Simulation summary

Within PBEsol on rescaled r2SCAN geometries, a free-standing 0.77 nm diameter [001] nanowire of tetragonal molybdenum disilicide (MoSi2) [I4/mmm, no. 139] (27 atoms per repeat, as Mo9Si18) is found to have a density of states at the Fermi level of 0.505 states/(eV atom). Within RPBE on rescaled r2SCAN geometries, a free-standing 0.5 nm thick (100) film of CuAl2 [I4/mcm] (5 atomic layers, both faces Al-terminated and cut 1.09 Å above the next Al layer) is found to have a density of states at the Fermi level of 0.548 states/(eV atom). A free-standing 0.78 nm diameter [100] nanowire of cubic zirconium mononitride (ZrN) [Fm-3m, no. 225] (18 atoms per repeat, as Zr9N9) was studied in PBEsol + non-self-consistent spin-orbit coupling on rescaled r2SCAN geometries, where its density of states at the Fermi level equals 0.387 states/(eV atom). Within r2SCAN on PBEsol geometries, randomly placed C atoms on N sites in TaN [P-6m2] (2.9 per 100 lattice sites, or 6% of the N sites) is found to have a density of states at the Fermi level of 0.17 states/(eV atom). A free-standing 2.92 nm thick (110) film of cubic tungsten (W) [Im-3m, no. 229] (13 atomic layers) was studied in RPBE on rescaled r2SCAN geometries, where its density of states at the Fermi level equals 0.546 states/(eV atom). Within RPBE on rescaled r2SCAN geometries, a free-standing 0.95 nm diameter [100] nanowire of cubic rhodium aluminide (RhAl) [Pm-3m, no. 221] (16 atoms per repeat, as Al8Rh8) is found to have a density of states at the Fermi level of 0.405 states/(eV atom). Within DFT-PBEsol, randomly placed Si atoms on Al sites in cubic aluminum (Al) [Fm-3m, no. 225] (12.0 per 100 lattice sites) is found to have a density of states at the Fermi level of 0.41 states/(eV atom). A free-standing 0.9 nm thick (111) film of Pt [Fm-3m] (4 atomic layers) was studied in RPBE on rescaled PBEsol geometries, where its density of states at the Fermi level equals 2.48 states/(eV atom). Within PBEsol on rescaled r2SCAN geometries, a free-standing 1.09 nm diameter [100] nanowire of orthorhombic nickel monosilicide (NiSi) [Pnma, no. 62] (40 atoms per repeat, as Ni20Si20) (remark: partly reconstructed from the ideal cut) is found to have a density of states at the Fermi level of 0.339 states/(eV atom). A free-standing 0.8 nm thick (0001) film of hexagonal molybdenum phosphide (MoP) [P-6m2, no. 187] (5 atomic layers, both faces Mo-terminated, with 5.5 N atoms/nm² adsorbed in an ordered layer on the top face) was studied in PBEsol on rescaled r2SCAN geometries, where its density of states at the Fermi energy per conductor atom equals 0.760 states/(eV atom). Within RPBE on rescaled r2SCAN geometries, a free-standing 0.44 nm diameter [001] nanowire of tetragonal tungsten disilicide (WSi2) [I4/mmm, no. 139] (9 atoms per repeat, as W3Si6) (remark: partly reconstructed from the ideal cut) is found to have a density of states at the Fermi level of 0.339 states/(eV atom). A free-standing 1.29 nm diameter [110] nanowire of NbAs [I41md] (36 atoms per repeat, as Nb18As18) was studied in PBEsol on rescaled r2SCAN geometries (remark: partly reconstructed from the ideal cut), where its density of states at the Fermi level equals 0.501 states/(eV atom).